Computed values

1. O24 P6 V4 Zn3 (01-1) (P-1, #2), O termination above Zn, O, 2 O, P, VO2, PO, 2 O, V, PO2, ZnO and O, from the bulk band edges: r2SCAN+U electron affinity χ 5.54 eV
2. Co1 S4 Zr2 (100) (Cm, #8), Co termination above Co and 4 S, from the bulk band edges: r²SCAN electron affinity χ 4.32 eV
3. Ca3 Co1 Ir1 O6 (01-12) (R-3c, #167), O termination above CaCo, from the bulk band edges: r²SCAN electron affinity χ 3.94 eV
4. half-Heusler TiNiSn (100), TiSn termination above Ni, from the bulk band edges: r²SCAN electron affinity χ 4.03 eV